Simulation summary

| Formula | Symmetry | Method | Result |
|---|---|---|---|
| Mg4IrPdGe2 | P-6m2 | r²SCAN | Ir 5d partial density of states at the Fermi level per eV per Ir atom 0.24; Pd 4d partial density of states at the Fermi level per eV per Pd atom 0.11; Ge 4s partial density of states at the Fermi level per eV per Ge atom 0.034; Ge 4p partial density of states at the Fermi level per eV per Ge atom 0.27 |
| CaYPd2 | Fm-3m | r²SCAN | Ca 3d partial density of states at the Fermi level per eV per Ca atom 0.34; Y 4d partial density of states at the Fermi level per eV per Y atom 0.83; Pd 4d partial density of states at the Fermi level per eV per Pd atom 0.12 |